{"formula": "Al₂Fe₃B₂", "sg": "Cmmm", "case": "(1 1 0) surface plane, t_film = 5.7 Å", "xc": "HISS", "remark": "doubtful", "E_vac − E_F [eV]": 4.59}
{"formula": "AlNi₉Ge₂", "sg": "P4/mmm", "case": "V_Al⁰ defect, 48-atom supercell", "xc": "r²SCAN", "average displacement of first-nearest-neighbor atoms away from the defect site [Å]": -0.039, "max. displacement of host atoms [Å]": 0.043}